Simulation summary

crystal	symmetry	case	theory	remark	result
ordered MoSe₀.₅Te₁.₅	Pmn2₁, #31	-	rev-vdW-DF2	-	hole mass (harmonic mean over directions) 1.471 m_e
Ti2HgSn	-	(110) film, about 7 Å thick ({101} on the underlying tetragonal axes), with Pb for the outermost Hg	revPBE	-	density of states within about 0.2 eV of the Fermi level 0.896 states/eV per atom
Ge2SSe	Pmn21	-	rev-vdW-DF2	-	lattice constant a 3.785 Å; lattice constant b 21.61 Å; lattice constant c 4.366 Å
Rh₃Si₂	P3̄m1, #164	-	GGA-PBE	doubtful: it includes the strain energy of another functional's geometry	formation energy -0.75 eV per atom
chalcopyrite CuInTe₂	-	(110) surface plane, film thickness 4.3 Å	GGA-PBEsol	doubtful: it includes the strain energy of another functional's geometry	surface energy 0.40 J/m²
ordered In₀.₂₅Al₀.₇₅N	P3m1, #156	neutral In vacancy defect (VIn) (site 2 of 2), 48-atom supercell, referenced to the pure elements	PET-OMat-S (machine-learned potential)	-	formation energy 4.74 eV
NbSi2C3	P3m1	neutral Si vacancy (site 1 of 2), 24-atom cell, from the pure elements	MS2	doubtful: it includes the strain energy of another functional's geometry	formation energy 5.57 eV
CdSnI3Br	Cm	sheet, 1 layer	DFT-LDA	doubtful	electron affinity 4.35 eV